According to DFT-HSE06, the (010) surface of Sc2Ga3AlN6 in Cmmm (6.4 Å film) has an average distance from each atom to its closest neighbor of 2.055 Å, an extent of the slab's atomic coordinates along the surface normal of 4.231 Å and a minimum interatomic distance of 1.996 Å.

According to DFT-HSE06, the (001) surface of aluminum niobium oxide AlNbO4 in P2/c (4.9-Å-thick slab) has an average distance from each atom to its closest neighbor of 1.820 Å, an extent of the slab's atomic coordinates along the surface normal of 4.037 Å and a minimum interatomic distance of 1.794 Å.

According to DFT-r2SCAN, the (100) surface of BaRhPtIn2 in P4/nmm (9.3 Å film) has an average distance from each atom to its closest neighbor of 2.750 Å, an extent of the slab's atomic coordinates along the surface normal of 7.544 Å and a minimum interatomic distance of 2.599 Å.

At the r2SCAN+D3(BJ) level, an ultrathin sheet of SiSbTe3 in R-3 (4 monolayers) shows an average distance from each atom to its closest neighbor of 2.592 Å, a separation of the outermost nuclei along the surface normal of 25.32 Å and a mean interlayer spacing ⟨d⟩ of 7.138 Å.

According to DFT-HSE06, the (010) surface of BeCd2SeTe2 in Imm2 (8.5 Å film) has an average distance from each atom to its closest neighbor of 2.546 Å, an extent of the slab's atomic coordinates along the surface normal of 7.198 Å and a minimum interatomic distance of 2.337 Å.

According to DFT-r2SCAN, the (311) surface of Pd-In compound Pd3In in Pm-3m (3.6-Å-thick slab) has an average distance from each atom to its closest neighbor of 2.705 Å, an extent of the slab's atomic coordinates along the surface normal of 2.345 Å and a minimum interatomic distance of 2.669 Å.

According to DFT-r2SCAN, the (101) surface of Co-Sn compound CoSn4 in P4/nbm (8.3-Å-thick slab) has an average distance from each atom to its closest neighbor of 2.565 Å, an extent of the slab's atomic coordinates along the surface normal of 6.842 Å and a minimum interatomic distance of 2.508 Å.

According to r2SCAN+D3(BJ), a sheet of HfSSe in C2/m (2 layers) has an average distance from each atom to its closest neighbor of 2.581 Å, a separation of the outermost nuclei along the surface normal of 9.285 Å and a mean interlayer spacing ⟨d⟩ of 6.097 Å.

According to DFT-HSE06, the (010) surface of lithium barium zirconium sulfide Li2Ba2ZrS5 in C2/m (6.0-Å-thick slab) has an average distance from each atom to its closest neighbor of 2.469 Å, an extent of the slab's atomic coordinates along the surface normal of 5.141 Å and a minimum interatomic distance of 2.250 Å.

At the DFT-r2SCAN level, the (11-20) surface of CuZnAs in P63mc (6.2 Å film) shows an average distance from each atom to its closest neighbor of 2.377 Å, an extent of the slab's atomic coordinates along the surface normal of 4.696 Å and a minimum interatomic distance of 2.343 Å.

At the DFT-r2SCAN level, the (010) surface of titanium cobalt nickel silicide Ti2CoNiSi2 in Pmc21 (20.7-Å-thick slab) shows an average distance from each atom to its closest neighbor of 2.365 Å, an extent of the slab's atomic coordinates along the surface normal of 19.34 Å and a minimum interatomic distance of 2.227 Å.

At the DFT-r2SCAN level, the (110) surface of Ti-Nb compound TiNb in P4/nmm (9.2-Å-thick slab) shows an average distance from each atom to its closest neighbor of 2.712 Å, an extent of the slab's atomic coordinates along the surface normal of 6.860 Å and a minimum interatomic distance of 2.700 Å.

At the DFT-r2SCAN level, the cubic BAs(110) surface (16.9-Å-thick slab) shows an average distance from each atom to its closest neighbor of 2.053 Å, an extent of the slab's atomic coordinates along the surface normal of 15.58 Å and a minimum interatomic distance of 2.000 Å.

According to DFT-PBEsol, a (101) film of Y3Rh2Sn (about 10 Å thick (on the ordered crystal's own axes), with Pt for the outermost Rh) has an average distance from each atom to its closest neighbor of 2.866 Å, a separation of the outermost nuclei along the surface normal of 8.353 Å and a distance from a substituted site to the nearest host atom in the film of 2.767 Å.

According to DFT-PBEsol, the (010) surface of RaS2 in C2/c (7.2 Å film) has an average distance from each atom to its closest neighbor of 2.432 Å, an extent of the slab's atomic coordinates along the surface normal of 5.554 Å and a minimum interatomic distance of 2.073 Å.

According to DFT-r2SCAN, the (010) surface of scandium aluminum germanide ScAlGe in Cmcm (19.6-Å-thick slab) has an average distance from each atom to its closest neighbor of 2.709 Å, an extent of the slab's atomic coordinates along the surface normal of 18.08 Å and a minimum interatomic distance of 2.658 Å.